DFT results

Calculations on the reaction C5HF6O2* + H2 → Hhfac + H* at a full inhibitor layer of hexafluoroacetylacetone (enol) (bound by Hhfac + OH* → C5HO2F6* + H2O; 2.7 per nm²) on OH-terminated amorphous Al2O3 (7.2 OH nm⁻²) (slab cell with a surface area of 1.11 nm²) with r2SCAN+rVV10 (remark: one patch of a glass that a learned potential made; the slab has a lower form) yield a length of the new H-Al bond in the product of 1.59 Å.